formula, system, method, remark, binding energy Eb of the fluorine 1s level with respect to the vacuum level of the surface without adsorbates (calibrated to one measured line) [eV]
"α-Al2O3 (0001) (hydroxylated, bridging OH: 15.3 nm⁻²)", "F atom (in F4HMoO; bonded to Mo) of the adsorbed product of the step O-MoF5* + H2O → O-MoF4(OH)* + HF (earlier: MoF6 binds at O-H and loses F as HF), surface coverage 0.73 nm⁻²", r2SCAN ΔSCF on r2SCAN+rVV10 geometries, "its lab check passed, but had no case like this; the product may have lower forms; less sure, as electrons probably drifted into a level that the hole pulls down", 688.77